Computed values

GGA-PBE predicts that bütschliite K2Ca(CO3)2 has a ρ of 2.49 g/cc, an energy relative to the most stable decomposition products of -15 meV atom⁻¹ and a cohesive energy of 5.48 eV atom⁻¹. As measured, it has a density of 2.61 g/cm³ (bütschliite, X-ray density).
DFT (HSE06) predicts that Zn2FeO3 (I-4m2) (start: HSE06) has a HSE06 starting-point band gap for G0W0 of 0.81 eV.
r2SCAN meta-GGA gives MoP2O7 (P2_1, no. 4) a max. atomic moment of 1.07 Bohr magnetons, a magnetisation μ0M of 0.17 T and an energy by which FM order is favored over the best competing order of 2 meV per magnetic atom.
derived from G0W0 from HSE06 predicts that Rb2PH2 (Cm) (start: HSE06) has a band gap increase from HSE06 to G0W0 of 1.14 eV.
r2SCAN+D4 predicts that Pt3Sb2 (Ibam) has a magnetic moment per atom of 0.0 μB per atom.
r2SCAN meta-GGA gives GdCuSi (P-6m2, no. 187) a calculated energy gap of 0.0 eV.
GGA-PBE gives Ni3B (Pnma) a formation enthalpy of -0.3 eV atom⁻¹. Measurements on it find a formation enthalpy of -88.9 kJ/mol (orthorhombic, 298 K).
r2SCAN meta-GGA predicts that RbNaCd2Bi2 (Amm2, no. 38) has a ρ of 6.03 g/cc, an energy relative to the most stable decomposition products of 35 meV atom⁻¹, a cohesive energy of 1.77 eV atom⁻¹ and a D(EF) of 0.016 per eV per atom.
HSE06 hybrid DFT gives Bi2AlI5 (P2_1/m, no. 11) a calculated Eg^dir of 1.62 eV.
r2SCAN+rVV10 gives orthorhombic CaHfO3 (Pnma, no. 62) a magnetic moment per atom of 0.0 μB per atom.
r2SCAN+U+rVV10 predicts that MnVO4 (C2/m, no. 12) has a max. atomic moment of 3.28 Bohr magnetons, a magnetisation μ0M of 0.00 T and an energy by which FM order is favored over the best competing order of -4 meV per magnetic atom.
r2SCAN+rVV10 predicts that NbTeI (C2/m, no. 12) has a ρ of 6.60 g/cc, an energy relative to the most stable decomposition products of 10 meV atom⁻¹, a cohesive energy of 4.19 eV atom⁻¹ and a D(EF) of 0.34 per eV per atom.
r2SCAN meta-GGA gives KLi(NO3)2 (R-3, no. 148) a mean sound velocity (Debye average) of 2.56 km s⁻¹, a fastest elastic wave speed in any crystal direction of 5.67 km s⁻¹, a lowest elastic wave velocity along any direction of 1.70 km s⁻¹, a polycrystalline specific acoustic impedance ρv_L of 10.3 MRayl and a minimum lattice thermal conductivity at 300 K (Cahill model) of 0.88 W/m-K.
HSE06 hybrid DFT predicts that Sm2MnTiO6 (P2_1/c, no. 14) has a ρ of 6.86 g/cc and an energy relative to the most stable decomposition products of 16 meV atom⁻¹.
r2SCAN+U predicts that Mn2FeSbO6 (R3, no. 146) has a volume per atom of 11 A^3/atom.
r2SCAN meta-GGA predicts that Ba3Cu2S2F4 (I4/mmm, no. 139) has a magnetic moment per atom of 0.0 μB per atom.
r2SCAN+rVV10 gives CrO(OH) (Pmn21) a calculated Eg^dir of 2.64 eV.
r2SCAN+rVV10 gives BaHgSe2 (Pnma, no. 62) a magnetic moment per atom of 0.0 μB per atom.
r2SCAN+rVV10 gives Cs2AgAuCl6 (I4cm, no. 108) a formation enthalpy of -1.3 eV atom⁻¹.
r2SCAN+rVV10 predicts that B3 MgSe has a volume per atom of 26 A^3/atom.
r2SCAN meta-GGA gives Y3Tl (Pm-3m) a G of 28.6 GPa and an elastic modulus of 72 GPa.
r2SCAN meta-GGA gives Zn7In11Sn7P25 (P1, no. 1) a volume per atom of 24 A^3/atom.
r2SCAN+U gives NiCr2SiO6 (P-1, no. 2) a ρ of 4.79 g/cc and an energy relative to the most stable decomposition products of 59 meV atom⁻¹.
r2SCAN meta-GGA gives MnCoRhGe (F-43m, no. 216) a ρ of 9.39 g/cc, a cohesive energy of 4.74 eV atom⁻¹ and a D(EF) of 0.27 per eV per atom.